r²SCAN+rVV10 gives orthorhombic TiSi(210)/hexagonal AlN(101̄0) (remark: this method failed a lab check: work of separation) a work of separation of 2.08 J/m².
r²SCAN+rVV10 predicts that cubic Fe(110)/rhombohedral CdCl₂(0001), lattice match 2 (remark: this method failed a lab check: work of separation) has a work of separation of 0.702 J/m².
r²SCAN+rVV10 gives cubic SrF₂(111)/monoclinic TiS₃(001) a work of separation of 0.301 J/m², a shortest nearest-neighbor distance across the interface of 3.11 Å and an interfacial dipole shift of -0.0144 eV.
r²SCAN+rVV10 predicts that orthorhombic TiSi(210)/hexagonal ZnO(101̄0) (remark: this method failed a lab check: work of separation) has a work of separation of 1.85 J/m².
r²SCAN+rVV10 predicts that rhombohedral KLaO₂(101̄4)/monoclinic TaON(100) has a work of separation of 1.50 J/m², a shortest nearest-neighbor distance across the interface of 1.87 Å and an interfacial dipole shift of -2.80 eV.
r²SCAN+rVV10 predicts that cubic LiI(100)/monoclinic As₂Se₃(010) has a work of separation of 0.263 J/m², a shortest nearest-neighbor distance across the interface of 3.05 Å and an interfacial dipole shift of -0.00852 eV.
r²SCAN+rVV10 predicts that the bixbyite-structured In₂O₃(110)–Ir(001) interface (remark: this method failed a lab check: a work of adhesion's change between two substrates) has a work of separation of 2.25 J/m², a metal–substrate work of adhesion W_a (not exceeding 2σ_metal) of 2.25 J/m² and a contact angle (CA) of 112 degrees.
r²SCAN+rVV10 predicts that Fm-3m BaTe(100) on P42/mmc PtS(101) has a work of separation of 0.979 J/m², a shortest nearest-neighbor distance across the interface of 2.73 Å and an interfacial dipole shift of -1.83 eV.
r²SCAN+rVV10 predicts that rhombohedral MoB₂(101̄1)/fcc Cu(100) has a work of separation of 4.09 J/m², a shortest nearest-neighbor distance across the interface of 2.00 Å and a contact potential of 0.500 eV.
r²SCAN+rVV10 predicts that rhombohedral Al₂O₃(0001)/hexagonal WS₂(0001), lattice match 2 has a work of separation of 0.461 J/m², a shortest nearest-neighbor distance across the interface of 2.71 Å and an interfacial dipole shift of 0.380 eV.
r²SCAN+rVV10 gives the Ti-ended Ti₂SC(0001)–Os(0001) interface a work of separation of 5.58 J/m², a metal–substrate work of adhesion W_a (not exceeding 2σ_metal) of 5.58 J/m², a contact angle (CA) of 57.9 degrees and a vertical distance across the interface of 2.27 Å.
r²SCAN+rVV10 predicts that α-Ta(110)/cubic TaC(100) has a work of separation of 4.42 J/m², a shortest nearest-neighbor distance across the interface of 2.18 Å and a contact potential of 1.36 eV.
r²SCAN+rVV10 gives cubic BaTe(100)/cubic YN(100) a work of separation of 0.470 J/m², a shortest nearest-neighbor distance across the interface of 3.33 Å and an interfacial dipole shift of -0.0269 eV.
r²SCAN+rVV10 gives fcc Pt(110)/cubic Li₃Sb(110), lattice match 3 (remark: this method failed a lab check: work of separation) a work of separation of 2.86 J/m².
r²SCAN+rVV10 predicts that rutile RuO₂(110)/cubic NbC(100) has a work of separation of 2.06 J/m², a shortest nearest-neighbor distance across the interface of 1.94 Å and a contact potential of 1.73 eV.
r²SCAN+rVV10 gives tetragonal ZnSnAs₂(101)/trigonal Te(101̄0) a work of separation of 0.470 J/m², a shortest nearest-neighbor distance across the interface of 2.57 Å and an interfacial dipole shift of 0.527 eV.